First-principles data

With LAK ΔSCF on r²SCAN geometries, we obtain for a Ga atom (with a share of the trapped electrons; neighbours O at 1.86, 1.94 and 1.95 Å; nearest metal Ga at 2.53 Å; 1.42 Å from the defect) at an O vacancy with one H 2.6 Å away (charge -1; as H on metal; the missing O was bonded to 3 Ga; the metals nearest to the vacant site are Ga at 1.4 Å, Ga at 1.6 Å, Ga at 2.2 Å, Ga at 3.4 Å and Zn at 3.4 Å) in amorphous Ga-Zn mixed oxide with a molar Ga-to-Zn ratio of 2:1 (remark: not checked against measurements; a learned potential made the glass; metals trap two of the electrons; without the cell's charged background, about 0.2 eV higher per unit of positive charge) a Ga 2p XPS binding energy shift vs. the mean over Ga atoms in the defect-free film of -0.49 eV.
Calculations on an ordered monolayer of the alcohol C12H26O (R-OH → RO* + ½ H2, R = dodecyl) on bare Rh(111) surface (packing density 4.6 molecules/nm², 2 per supercell) with rev-vdW-DF2 yield a n(gauche) for the tail bonds of 0 per cell, a mean number of surface anchoring bonds of 2.5 per molecule and an average O(molecule)–Rh(surface) bond distance of 2.14 Å.
Calculations on an unsupported 0.44-nm-thick nanosheet with (100) faces, made of osmium monosilicide (No. 221) (3-atomic-layer slab, Si termination on both surfaces, 300 K, current ∥ [011]) with RPBE on rescaled r²SCAN geometries (remark: not checked against measurements) yield a ballistic conductance per unit width at E − E_F = -0.2 eV of 6.14 G₀/nm, a ballistic conductance per unit width at E − E_F = -0.1 eV of 4.99 G₀/nm, a ballistic conductance per unit width at E − E_F = +0.1 eV of 4.90 G₀/nm and a ballistic conductance per unit width at E − E_F = +0.2 eV of 4.58 G₀/nm.
Calculations on a rhenium-for-aluminum substitution (ReAl) in ordered AlSb0.5As0.5 (No. 115) (alloy with ordered site occupancies) with HSE06 yield a highest stable charge state of 1 e and a lower limit of the stable charge states of 0.00 e.
With r²SCAN ΔSCF on r²SCAN+rVV10 geometries, we obtain for a C atom (in C4H10Al; bonded to 3 H and C; 2.5 Å above the adsorbate-free surface's top heavy atom) of reacted AlEt3 (split into C4H10Al (on Ga and O) and C2H5 (on Ga)) on bare (010)-oriented β-Ga2O3 surface (surface coverage 0.73 nm⁻²) (remark: not checked against measurements; the surface is metastable, as it has a lower form; other products may be lower) a shift in carbon 1s binding energy from that of carbon bonded to 3 H and one C in the gas-phase AlEt3 monomer of -0.29 eV, an initial-state C 1s core-level binding-energy shift (reference: C bonded to 3 H and C in gaseous AlEt3) of 0.80 eV and a screening contribution to the C 1s CLS with respect to C bonded to 3 H and C in AlEt3(g) of -1.09 eV.
With r2SCAN, we obtain for a Zn atom (neighbours O at 1.84, 1.92 and 1.93 Å; nearest metal Zn at 2.79 Å; 2.15 Å from the defect) at an O vacancy (charge +2; the missing O was bonded to 2 In and 2 Zn; nearest metals Zn at 2.2 Å, In at 2.5 Å, Zn at 2.6 Å, In at 2.6 Å and Zn at 3.3 Å) in amorphous In-Zn mixed oxide with a molar In-to-Zn ratio of 1:2 (remark: not checked against measurements; a learned potential made the glass; without the cell's charged background, about 0.2 eV higher per unit of positive charge; with the core hole its sign may differ) an initial-state ΔBE(Zn 1s) vs. the Zn mean in the defect-free film of 1.09 eV and an initial-state contribution to the Zn 1s binding energy shift, referenced to the same atom with no defect present of 1.35 eV.
With optB88-vdW//rev-vdW-DF2, we obtain for Ir(CH2CHCH2)(CO)3* dissociation to Ir(CH2CCH2)(CO)3* + H* on NH/Ir(111) with 5.6 NH species/nm² (simulation cell of 1.61 nm² in the surface plane) (remark: the same calculation in rev-vdW-DF2 missed its lab check on clean surfaces' barriers; a bond is so stretched that an adsorbate may be little more than its pieces; a ligand is bound by another atom than usual; the layer rearranges into a higher form than its reference, and a lower one may exist; an adsorbed state may be short-lived; the layer has a lower arrangement that the search missed; the search may have missed a lower arrangement of the layer) a barrier height from the adsorbed reactant to the transition state of 0.41 eV.
With PBEsol ΔSCF on r²SCAN+rVV10 geometries, we obtain for an N atom (in C4H12NSi; bonded to 2 C and Si, and to Si of the surface) of reacted SiH2(NEt2)2 (split into C4H12NSi (on Si) and C4H10N (on Si)) on p(2×2) asymmetric-dimer reconstruction of clean Si(100) (surface coverage 0.42 nm⁻²) (remark: not checked against measurements; other products may be lower) a N 1s CLS vs. N bonded to 2 C and Si in gaseous SiH2[N(C2H5)2]2 of 1.45 eV.
With rev-vdW-DF2 on r²SCAN+rVV10 geometries, we obtain for a single Br atom on free-standing monolayer hexagonal BN with a one-ring nanopore of six missing atoms, rimmed by 6 atoms each with one H (in its as-landed position) a net magnetic moment of 1 μ_B.
Calculations on vacancy-assisted tungsten migration in Ti2AlC (No. 194) (starting from W_Al + V_Al, lowest-energy pair with W moved to the Ti site) with RPBE on r²SCAN geometries (remark: the same calculation in r2SCAN missed its lab check; diffusion in real samples may be far faster) yield a Q with thermal equilibrium vacancies (relative to bulk Al) of 3.48 eV.
Calculations on a Br atom (in Br3Ti; bonded to Ti) of reacted TiBr4 (split into Br3Ti (on O and Ru) and Br (on Ru)) on Ru(0001)-p(2×2)-O (θ = 1/4, hcp sites) (surface coverage 0.99 nm⁻²) with r²SCAN ΔSCF on r²SCAN+rVV10 geometries (remark: not checked against measurements; other products may be lower) yield a Br 3d5/2 binding energy shift relative to Br bonded to Ti in gas-phase TiBr4 (work function of the adsorbate-free surface added) of -2.63 eV, a Br 3d5/2 BE shift, initial-state part (adsorbate-free surface WF added, reference: Br bonded to Ti in gas-phase TiBr4) of -0.85 eV and a Br 3d5/2 BE shift due to final-state effects, referenced to Br bound to Ti in TiBr4 vapor (WF of the adsorbate-free surface added to the BE) of -1.78 eV.
Calculations on Si-substituted Mo site at the tetragonal MoSi2(110)–β-Si3N4(0001) coincidence-lattice interface (1 antisite/0.53 nm², 3:1 surface-cell match, twist angle 29.9°, strain in Si3N4 of 3.1% and 2.8%) with r2SCAN (remark: not checked against measurements; an idealized interface, with no sites tried inside the Si3N4; the two sides sheared, so it depends on the coverage; the fracture surfaces are metastable) yield an E_seg^FS, antisite from bulk MoSi2 to the MoSi2 fracture surface (negative = binding) of -4.07 eV.
With PBEsol, we obtain for one adsorbed Ir atom on an Pd(111) substrate (remark: the same calculation in r2SCAN+rVV10 missed its lab check on barriers) an adatom migration barrier for hopping in the most favourable direction of 0.111 eV.
Calculations on a surface Ta atom (bonded to 5 N, and to S of the adsorbate; 0.6 Å below the adsorbate-free surface's top heavy atom) beside intact adsorbed BuSH on distorted form of the adsorbate-free c-TaN(100) surface (surface coverage 0.65 nm⁻²) with RPBE ΔSCF on r²SCAN+rVV10 geometries (remark: its lab check passed, but had no case like this; the thin slab distorts; the surface is metastable, as it has a lower form; the slab is probably too thin, so it may be 0.4 eV off) yield a ΔBE(Ta 4f7/2) vs. the substrate peak of -0.22 eV.
Calculations on tungsten disilicide (No. 139) (W-rich by 0.2 at.%) with r²SCAN + transition-state theory with r²SCAN vibrations (remark: this method missed its lab check on diffusion in compounds; may not be converged with the cell's size; a lower path may exist) yield an Arrhenius activation energy of the c-axis mass-transport diffusion coefficient of Si (not the tracer coefficient) at 300 °C of 1.95 eV, a base-10 logarithm of the net-transport diffusion coefficient of silicon along [001], as distinct from its tracer value, in cm²/s at 100 °C of -28.6, a base-10 logarithm of the net-transport diffusion coefficient of silicon along [001], as distinct from its tracer value, in cm²/s at 300 °C of -19.4, a base-10 logarithm of the net-transport diffusion coefficient of silicon along [001], as distinct from its tracer value, in cm²/s at 400 °C of -16.9, a D_0 of Si for net transport (not tracer), ∥ c of 0.005 cm²/s and a ΔV* for Si diffusion ∥ c (net transport, not tracer) of 0.87 atomic volumes.
With G0W0 from r²SCAN + r²SCAN relaxation energies, we obtain for interstitial Ag in rutile MgF2 (P42/mnm) (remark: a lower state may be missing; less sure for a partly filled d or f shell; an unsure finite-size correction; the host's gap may be too narrow; the guest may have taken a host atom's site; not converged with the cell's size; not checked against measurements) a charge-state transition level (+2/+1) referenced to the VBM of 3.74 eV.
Calculations on a chromium-for-titanium substitution (CrTi) in rutile titanium dioxide (spin-polarized, total moment 2 μB at charge state 0 and 3 μB at charge state -1) with DD-r²SCAN (remark: depends on the cell's size; the host also self-traps holes; such values missed their lab check) yield an E_em^vert (h⁺ capture, initial q = -1) of 0.13 eV and a vertical optical ionization energy, hole to the valence band, initial charge state 0 of 2.08 eV.
With PBEsol on r²SCAN geometries, we obtain for La on Ti's site in amorphous TiSi (mean over sites) (remark: not checked against measurements; a learned potential made the glass; some hops differ from the host atom's; sites were chosen for an easy hop of the host's atom) a vacancy binding energy, E_b, with a neighbouring Ti vacancy (positive if attractive) of 0.88 eV.
With RPBE//rev-vdW-DF2, we obtain for the reaction Al(iPr-amd)I2* → Al(iPr-amd)I* + I* on Al/Cu-terminated θ-CuAl2(101) (iPr-amd: N,N'-diisopropylacetamidinate) (remark: this method puts whole depositions too far uphill) a ΔE_rxn (species adsorbed separately) of -0.57 eV.
With binary-encounter-Bethe (BEB) theory on G0W0 levels//ωB97X-D3(BJ), we obtain for gaseous MoO2Cl(OtBu) (name: (tert-butoxo)chlorodioxomolybdenum) (remark: not checked against measurements) a total ionisation cross section σ_ion for 12 eV electrons of 0.134 Å², a total ionisation cross section σ_ion for 15 eV electrons of 1.92 Å², a total ionisation cross section σ_ion for 20 eV electrons of 6.95 Å², a total ionisation cross section σ_ion for 30 eV electrons of 14.4 Å², a total ionisation cross section σ_ion for 50 eV electrons of 21.0 Å² and a total ionisation cross section σ_ion for 70 eV electrons of 22.9 Å².
With r2SCAN, we obtain for C on N's site next to a vacancy of N in β-Si3N4 (P63/m) (on the N site with 3 Si neighbours at a mean 1.73 Å and the N site with 3 Si neighbours at a mean 1.74 Å, net spin 1 μB at charge -1 and 0 μB at charge -2, in a metastable form at charge -2) (remark: the pair isn't bound at some charges; such energies were too low in their lab check) a vertical luminescence energy for conduction-band electron capture, initial defect charge -1 of 0.60 eV, a vertical photoionization energy for electron emission from charge state -2 of 2.73 eV, an E_em^vert (h⁺ capture, initial q = -2) of 2.26 eV and a vertical optical ionization energy, hole to the valence band, initial charge state -1 of 4.39 eV.
Calculations on EtSH adsorbed on bare amorphous Al2O3 (coverage 0.90 per nm², reacted: split into C2H5S (on Al) and H (on O), 1 S-H bond opened) with RPBE-D3//r²SCAN+rVV10 (remark: not checked against measurements; one small patch, and a learned potential made the glass; other products may be lower) yield an adsorption energy with surface reaction, referenced to the gas-phase molecule (exothermic negative) of -1.65 eV.
With r2SCAN, we obtain for a germanium-for-yttrium substitution (GeY) in cubic yttria (Y site with O coordination number 6 and average bond distance 2.28 Å, supercell moment 1 μB for charge 0, 0 μB for charge -1) (remark: one charge is never the lowest (negative U); such values missed their lab check) a lattice relaxation energy in charge state 0, starting from the relaxed structure of charge state -1 of 1.29 eV and a lattice relaxation energy in charge state -1, starting from the relaxed structure of charge state 0 of 1.46 eV.
Calculations on the N_O defect in a-Ga-Zn-O (Ga/Zn = 1/2) (O site, d(Ga–O) = 1.86, 1.88 Å and d(Zn–O) = 1.96 Å in the defect-free cell) with DD-PBE0 (remark: a learned potential made the glass; not checked against measurements, and a related check on crystals missed; one site in one model) yield an energy change on filling the oxygen vacancy from ½N2 (charge 0 before and -1 after, Fermi level at the conduction band edge, negative if favourable) of -1.45 eV and an energy change on filling the oxygen vacancy from ½N2 (charge +2 before and -1 after, Fermi level at the conduction band edge, negative if favourable) of -3.55 eV.